When the gas-phase dissociative electron attachment e⁻ + MgCl(OiPr) → MgCl⁻ + OiPr is calculated with B2GP-PLYP-D3(BJ)//ωB97X-D3(BJ) (remark: not checked against measurements), the 0 K thermochemical limit for the reaction is 2.64 eV.
When an In atom (bonded to 5 O and 1 H; to 5 O without the defect; 1.94 Å from the defect) at interstitial H (charge -1; as H on metal; nearest metals In at 1.8 Å, In at 2.0 Å, In at 2.9 Å, Zn at 3.0 Å and Zn at 3.0 Å) in a-InGaZnO (In:Ga:Zn = 1:1:2) is calculated with LAK on r2SCAN geometries (remark: such values missed their lab check, which had only other elements; a learned potential made the glass; usually not the lowest form at this charge; includes a lasting rearrangement of the glass), the QCC C_Q for In-115 is 175 MHz.
When a surface O atom (bonded to 2 Zr, and to Si of the adsorbate; 0.1 Å above the adsorbate-free surface's top heavy atom) beside reacted SiH4 (split into SiH3 (on O) and H (on Zr)) on clean m-ZrO2(-111) (coverage 0.75 per nm²) is calculated with PBEsol ΔSCF on r2SCAN+rVV10 geometries (remark: its lab check passed, but had no case like this; other products may be lower), the O 1s core-electron binding energy (CEBE) from the adsorbate-free substrate's vacuum level on a scale anchored to one measured line is 535.79 eV and the O 1s chemical shift referenced to the substrate's own O 1s line is 0.45 eV.
When the gas-phase formation of OH⁺ from Lu(OH)⁺ by elimination of atomic Lu is calculated with ωB97M-V//ωB97X-D3(BJ) (remark: not checked against measurements; an atom's spin-orbit lowering may be too small), the 0 K dissociation energy is 12.21 eV.
We ran one-shot HSE06 on r2SCAN+rVV10 orbitals and geometries on a free-standing (110) film of 8 cation layers cut from monoclinic (P21/c) Hf0.5Zr0.5O2 (Hf and Zr in alternate planes, with 3 H2O taken up on each face per 38 Å² cell) (remark: not checked against measurements; sensitive to the arrangement of H) and found that its IP − IP_bare (each from the bulk valence band edge and averaged over both faces) is 0.04 eV.
When an inhibitor layer of 1-hexyne (bound by BuCCH → C6H9* + ½ H2) on bare TiN(100) (1.78 nm² cell) is calculated with r2SCAN+rVV10 (remark: this method missed its lab check on layers' densities and losses; its electronic state is in doubt), the differential reaction energy per molecule between coverages of 0 and 0.6 nm⁻² is -0.82 eV, the differential reaction energy per molecule between coverages of 0.6 and 1.1 nm⁻² is -0.93 eV, the differential reaction energy per molecule between coverages of 1.1 and 1.7 nm⁻² is -0.89 eV, the differential reaction energy per molecule between coverages of 1.7 and 2.2 nm⁻² is -0.99 eV, the differential reaction energy per molecule between coverages of 2.2 and 3.4 nm⁻² is -0.88 eV and the differential reaction energy per molecule between coverages of 3.4 and 3.9 nm⁻² is -0.40 eV.
When eta-TiNi3 (P63/mmc) (r2SCAN structure) is calculated with r2SCAN + Boltzmann transport with a constant mean free path (remark: this method missed its lab check; the bands' parts of the mean Hall coefficient nearly cancel, so unequal scattering could change even its sign), the apparent charge-carrier density from the modulus of the mean Hall constant at 295 K is 1.42 ×10²² cm⁻³ and the Hall mobility per nm of mean free path at 295 K is 0.907 cm² V⁻¹ s⁻¹.
When a S-on-N substitution in β-Si3N4 (charge -2, spin 1/2, on the N site with 3 Si at a mean 1.74 Å, about C1 symmetry, nucleus: Si with 4 N at 1.71 to 1.75 Å, 3.04 Å from the atom with the most spin) is calculated with r2SCAN on HSE06 geometries (remark: this charge is never the stable one; the isotropic part lacks core polarization), the ²⁹Si Fermi contact term is -65.8 MHz and the ²⁹Si anisotropic hyperfine parameter b (with A∥ = a + 2b) is -3.35 MHz.
When the initial uptake of trimethylgallium after the inhibitor aniline (100 Pa; a layer with a one-molecule gap in each cell wherever it stays) on clean (110) surface of molybdenum in comparison with amorphous Al2O3 bearing 7.2 OH per square nanometer (precursor at 10 Pa) is calculated with transition-state theory on r2SCAN+rVV10 (no better than guessing on published processes) (remark: this method missed its lab check on sticking probabilities; first steps on ideal surfaces, not a film's selectivity; one patch of a glass that a learned potential made; the slab has a lower form; this approach missed its lab check on selectivity; uptake on Mo(110) may be too high), the lg of the substrate-to-substrate uptake rate ratio, Mo(110) divided by Al2O3, T = 150 °C is 0.0.
When the reaction O-H* + Ru(EtCp)2 → O-Ru(EtCp)* + EtCpH (Ru(EtCp)2 = bis(ethylcyclopentadienyl)ruthenium) at a full inhibitor layer of (dimethylamino)trimethylsilane (bound by SiMe3(NMe2) + H* → SiC3H9* + C2H7N; 2.5 per nm²) on amorphous HfO2 with 6.7 OH per nm² (1.19 nm² cell) is calculated with ωB97M-V//r2SCAN+rVV10 (remark: not checked against measurements; an unconfirmed saddle; one patch of a glass that a learned potential made), the transition-state energy referenced to the reactants at infinite separation is 2.27 eV, the surface reaction barrier starting from the adsorbed state is 3.32 eV and the transition-state destabilization by the inhibitor (positive if raised), inhibited minus uninhibited surface at their respective best sites is 1.36 eV.
When the Σ43 (335)[1-10] symmetric tilt grain boundary in diamond-cubic Si is calculated with hybrid DFT (HSE06) (remark: not checked against measurements; the cut leaves faces that lie above the crystal's plain ones; may depend on the cell's size), the work of separation, W_sep is 2.91 J/m^2.
When an anatase TiO2 supercell of 16 formula units with 1 Al and 1 Sb substituting for Ti (lowest arrangement found, stress-free, space group Pmm2, the ideal anatase cell's axes a ≤ b) is calculated with DFT (PBEsol) (remark: not checked against measurements), the unit-cell dimension a is 3.770 Å, the lattice parameter b is 3.772 Å, the c lattice parameter is 9.598 Å and the V/f.u. is 34.11 Å³.
We ran ωB97X-D3(BJ) on the reactant complex of the gas-phase protolysis TiI4 + HN(CH3)2 → Ti(N(CH3)2)I3 + HI (singlet) and found that its ΔS(298 K, 1 bar) relative to separated reactants is -159.8 J/(mol K) and its net charge of the first reactant fragment from Hirshfeld population analysis is -0.19 e.
When interstitial Ta in 3R-MoS2 (in the growth that favours it most, with chemical potentials relative to the elements of -0.97 eV for Ta) is calculated with r2SCAN+rVV10 with HSE06 band edges (remark: a lower state may be missing; not checked against measurements), the formation energy (charge +2, Fermi level at VBM) is 2.30 eV, the formation energy (charge +1, Fermi level at VBM) is 2.94 eV, the formation energy (charge 0, Fermi level at VBM) is 4.22 eV and the formation energy ΔE_f with the Fermi level at the center of the bandgap is 3.65 eV.
When wz-GaN with a cation-site Nd concentration of 25% (stress-free, one quasi-random Ga36Nd12N48 cell, single domain) is calculated with DFT (r2SCAN) (remark: not checked against measurements), the e33 is 1.09 C m⁻², the e31 is -0.59 C m⁻², the e15 is -0.39 C m⁻² and the e31,f piezoelectric coefficient of a substrate-clamped film is -1.04 C m⁻².
When the W_Si defect 3.5 Å beneath the Ni-terminated (100) surface of δ-Ni2Si (axes b < a < c) is calculated with BEEF-vdW on rescaled rev-vdW-DF2 geometries (remark: the same calculation in rev-vdW-DF2 missed its lab check on pure metals; the clean slab may be magnetic; metastable, as a structure with a displaced host atom lies lower), the substitution energy of W for Si relative to bulk W and bulk Si is 2.79 eV.